Calculations on the H3O⁺-assisted cleavage of the Si–N bond of Si(NH2)3-NHSiH3 (a Si3N4 model cluster) by H3PO4 in water (associative mechanism, 3 additional explicit waters, preformed etchant complex at 1 mol/L) with ωB97M-V/SMD//B3LYP-D4 (remark: this method missed its lab check) yield a relative Gibbs energy of the pre-reactive complex (25 °C, separated reactants as zero) of -44.1 kJ/mol, a free energy of the Si–O bond-forming transition state TS1 relative to the isolated reactants at 25 °C of -31.8 kJ/mol, a Gibbs energy change from the separated reactants to the first intermediate (adduct) at 25 °C of -108.1 kJ/mol, a TS2 free energy referenced to the free reactants (H-transfer step, T = 25 °C) of -86.9 kJ/mol, a relative Gibbs energy of the adduct INT2 (25 °C, separated reactants as zero) of -102.2 kJ/mol and a Gibbs energy ΔG of transition state 3 (silicon–oxygen bond formation) at 25 °C with respect to the reactants at infinite separation of -79.2 kJ/mol.
With HSE06-D3(BJ)//r2SCAN+rVV10, we obtain for the reaction La(NH3)* + NH3(g) → La(NH3)2* at a top La atom (originally bonded to 9 F) on LaF3(0001) (1.33 nm² cell) (remark: not checked against measurements; a state may be metastable) a reaction energy of ligand uptake of -0.11 eV.
With HSE06, we obtain for Si-site Zn (ZnSi) in sinoite (disilicon dinitride oxide) (charge +1, spin 3/2, about C1 symmetry, nucleus: Si with 1 O at 1.61 Å and 3 N at 1.70 to 1.75 Å, 3.36 Å from the atom with the most spin, mean of 3 alike) (remark: not fully relaxed; the isotropic part lacks core polarization) a weakest principal silicon-29 hyperfine coupling of 9.07 MHz, a ²⁹Si hyperfine parameter A2 (principal values ordered by magnitude) of 9.28 MHz and a ²⁹Si A-tensor eigenvalue of greatest magnitude of 9.56 MHz.
With LAK on r2SCAN geometries, we obtain for an O atom (bonded to 3 Ga at 1.83 to 1.95 Å) in amorphous Ga2O3 (pristine structure from quench run 4) (remark: such values missed their lab check; a learned potential made the glass) a ¹⁷O QCC (C_Q) of 6.55 MHz.